Computed values

Compound, Case, Functional, Ga-O distance at the transition state (a bond that the reaction forms) [Å], H-O distance at the transition state (a bond that the reaction forms) [Å], H-C distance at the transition state (a bond that the reaction forms) [Å], "O-H distance at the transition state (a bond that the reaction breaks, shorter of two) [Å]", "O-H distance at the transition state (a bond that the reaction breaks, longer of two) [Å]", Ga-C distance at the transition state (a bond that the reaction breaks) [Å]
"SiO2(101) (α-cristobalite, 4.9 single silanols/nm²)", "reaction O-GaMe2* + tBuOH → O-GaMe(OtBu)* + CH4 (co-reactant's ligand exchange; following O-H* + GaMe3 → O-GaMe2* + CH4; the grafted Ga is bonded to one O and one OH of the surface), 1.63 nm² cell", r²SCAN+rVV10, 1.99, 1.37, 1.33, 1.09, 1.33, 2.10